Simulation summary

β-gallium oxide, Cr_Ga, in its lowest form at each charge by HSE06 (remark: the supercell may bias an open shell's anisotropy; not checked against measurements) → algebraically smallest eigenvalue of P_ij, the elastic dipole tensor, in the 0 charge state (positive if the crystal expands) -0.2 eV, intermediate eigenvalue of the elastic dipole tensor in charge state 0 (positive for lattice expansion) 0.1 eV, maximum eigenvalue of the elastic dipole tensor P_ij for q = 0 (positive = expansive) 0.4 eV
alpha-alumina in R-3c, rhombohedral, Cu_i, in its lowest form at each charge by HSE06 (remark: not checked against measurements) → P_min (q = +1, E_F at VBM), lowest principal value of the elastic dipole tensor P_ij (P > 0 for expansion) 11.1 eV, middle principal elastic dipole moment at charge +1, Fermi level at VBM (sign convention: positive expands the crystal) 11.1 eV, largest principal value of the elastic dipole tensor in charge state +1 with the Fermi level at the VBM (positive for lattice expansion) 28.4 eV